First-principles data

## Si2 V1 W1 (P4mm)
DFT-PBEsol results
density of states within about 0.2 eV of the Fermi level: 0.500 states/eV per atom
mean Fermi velocity: 3.510 10⁵ m/s
shear modulus (Hill average): 135.7 GPa
Young's modulus (Hill average): 338.7 GPa
elastic constant C11: 338.8 GPa
elastic constant C12: 142.5 GPa

## Cu1 Pd2 Sc3 (P4/mmm)
PBEsol+SOC results
remark: doubtful: the average over energy may be far from the value at the Fermi level itself, and can even change the other way
density of states within about 0.2 eV of the Fermi level: 0.756 states/eV per atom